{"formula": "VSnS2Se2", "case": "isolated sheet, on the lattice of TaSnS2Se2", "xc": "PBE", "work function Φ [eV]": 5.85}
{"formula": "BeLa2Sb2Te", "sg": "P-6m2", "case": "at 6 GPa", "xc": "GW (G0W0@PBE)", "calculated Eg^dir [eV]": 1.025}
{"formula": "In2GaAlO6", "sg": "P-6m2", "xc": "LDA", "directionally averaged hole effective mass (harmonic mean) [m_e]": 1.780}
{"formula": "WMo", "sg": "Cmmm", "case": "+2% biaxial strain in the (100) plane", "xc": "vdW-DF-cx", "total density of states (TDOS) at EF [states/eV per atom]": 0.527, "Fermi-surface average of vF [10⁵ m/s]": 7.807}
{"formula": "SiGe", "sg": "Pmna", "case": "-3% biaxial strain in the (001) plane", "xc": "LDA", "lowest optical phonon frequency at Γ (imaginary shown as negative) [cm^-1]": 67.73}
{"formula": "InAlP2", "sg": "P-4m2", "case": "-1% uniaxial strain along [001]", "xc": "PBE", "mean atomic volume [Å3/atom]": 23.6}
{"formula": "kyanite (Al2SiO5)", "case": "+2% uniaxial strain along [001]", "xc": "PBE", "maximum distance from O to its first-shell neighbors [angstrom]": 2.021, "average Poisson strain [%]": -0.471}
{"formula": "MnRuO3", "sg": "R3c", "case": "-1% biaxial strain in the (0001) plane", "xc": "RPBE", "near-Fermi-level density of states (DOS, window half-width ≈ 0.2 eV) [states/eV per atom]": 0.393, "spin polarisation in the vicinity of the Fermi level [%]": 97.06, "maximum spin magnetic moment on a single atom [μ_B]": 3.474}